DFT (PBEsol) gives the (11-20) facet of CoPd (P-6m2) (9.3 Å thick) an average nearest-neighbor distance of 2.436 Å, a z$_{max}$ − z$_{min}$ of the slab's atomic positions of 8.130 Å and a minimum atomic pair distance r$_{min}$ of 2.294 Å.
r2SCAN meta-GGA predicts that the (111) facet of cuprite-type disilver oxide (8.2 Å thick) has a CBM depth below vacuum of 4.4 eV.